When HfTaMoC3 (P-3m1) (P-3m1 order with 0% unlike pairs) is calculated with TPSS, the average DOS within approximately ±0.4 eV of the Fermi level is 0.350 states/eV per atom.
When cubic Ta4AlTe8 (F-43m) is calculated with PBE (remark: doubtful), the average DOS within approximately ±0.4 eV of the Fermi level is 0.463 states/eV per atom.
We ran PBE on monoclinic WTi3O8 (P2/m) (remark: doubtful) and found that its average DOS within approximately ±0.4 eV of the Fermi level is 0.397 states/eV per atom.
When monoclinic ordered Hf0.25Zr0.75S2 (C2/m) is calculated with PBEsol, the average DOS within approximately ±0.4 eV of the Fermi level is 0.242 states/eV per atom.
When orthorhombic RuCu4Al7 (Pmmm) is calculated with PBE, the average DOS within approximately ±0.4 eV of the Fermi level is 0.377 states/eV per atom.
When V4AlSe8 (F-43m) (on the lattice of V4AlS8) is calculated with PBE, the average DOS within approximately ±0.4 eV of the Fermi level is 0.418 states/eV per atom and the maximum spin magnetic moment on a single atom is 1.173 μ_B.
We ran AM05 on orthorhombic W2B (Pbcn) (on the lattice of W2C) and found that its average DOS within approximately ±0.4 eV of the Fermi level is 0.388 states/eV per atom.
We ran PBE on orthorhombic ordered Hf0.5Zr0.5GeSe4 (C222) (at 1 GPa) (remark: doubtful: it relaxed to a cell whose proportions differ from the given one's by over 8%) and found that its average DOS within approximately ±0.4 eV of the Fermi level is 0.631 states/eV per atom.
When trigonal ordered SnS0.5Se0.5Te (P3m1) is calculated with MS2, the average DOS within approximately ±0.4 eV of the Fermi level is 0.350 states/eV per atom.
When orthorhombic HfNb3O8 (Immm) (-2.4% biaxial strain in the (001) plane, other dimensions held) is calculated with r²SCAN, the average DOS within approximately ±0.4 eV of the Fermi level is 0.358 states/eV per atom, the elastic strain energy is 30.21 meV atom⁻¹ and the avg. in-plane stress (+ = tension) is -17.67 GPa.
We ran LAK on monoclinic CoNiGeSi (Pm) (+2% biaxial strain in the (001) plane, other dimensions held) and found that its average DOS within approximately ±0.4 eV of the Fermi level is 0.319 states/eV per atom.
When orthorhombic Co2P (+2.4% biaxial strain in the (100) plane) is calculated with LDA (remark: doubtful), the average DOS within approximately ±0.4 eV of the Fermi level is 0.852 states/eV per atom.
We ran PW91 on hexagonal Rh2Al5 (P63/mmc) (+1.5% biaxial strain in the (10-10) plane) and found that its average DOS within approximately ±0.4 eV of the Fermi level is 0.179 states/eV per atom.
We ran MS2 on tetragonal Co7PtPd6 (P4/mmm) and found that its average DOS within approximately ±0.4 eV of the Fermi level is 0.676 states/eV per atom, its spin polarization near E_F is -51.99 % and its maximum spin magnetic moment on a single atom is 2.061 μ_B.
We ran r²SCAN on ZrTi6N7 (C2/m) (-1.6% biaxial strain in the (001) plane) and found that its average DOS within approximately ±0.4 eV of the Fermi level is 0.389 states/eV per atom, its elastic strain energy is 9.731 meV atom⁻¹ and its avg. in-plane stress (+ = tension) is -9.676 GPa.
We ran LDA on orthorhombic VHf2NbO8 (Cmm2) and found that its average DOS within approximately ±0.4 eV of the Fermi level is 0.342 states/eV per atom, its spin polarization near E_F is 84.50 % and its maximum spin magnetic moment on a single atom is 1.584 μ_B.
We ran revTPSS on orthorhombic PtSb4 (Ccce) and found that its average DOS within approximately ±0.4 eV of the Fermi level is 0.550 states/eV per atom.
When monoclinic Hf2TiMoSi2 (P21/m) (+2.4% biaxial strain in the (010) plane) is calculated with PBE, the average DOS within approximately ±0.4 eV of the Fermi level is 0.625 states/eV per atom, the maximum spin magnetic moment on a single atom is 0.000 μ_B, the elastic strain energy is 13.60 meV atom⁻¹ and the avg. in-plane stress (+ = tension) is 5.213 GPa.
We ran PBE on trigonal InBiTe (P3m1) (on the lattice of InBiSe) and found that its average DOS within approximately ±0.4 eV of the Fermi level is 0.495 states/eV per atom.
When SnSi5C2Ge4 (Cm) (+1.6% uniaxial strain along [100]) is calculated with PBEsol, the average DOS within approximately ±0.4 eV of the Fermi level is 0.077 states/eV per atom.
When trigonal HfTa2NbN4 (P3m1) (P3m1 order with 20% unlike pairs) is calculated with PBEsol, the average DOS within approximately ±0.4 eV of the Fermi level is 0.227 states/eV per atom.
When hexagonal MnPtGa (spins ferromagnetic) is calculated with r²SCAN, the average DOS within approximately ±0.4 eV of the Fermi level is 0.315 states/eV per atom, the spin polarization near E_F is -5.58 % and the maximum spin magnetic moment on a single atom is 4.002 μ_B.
We ran PBEsol on TaNbN2 (P3m1) (at 20 GPa) and found that its average DOS within approximately ±0.4 eV of the Fermi level is 0.291 states/eV per atom.
When HfNbO4 (P21) is calculated with r²SCAN (remark: doubtful), the average DOS within approximately ±0.4 eV of the Fermi level is 0.398 states/eV per atom.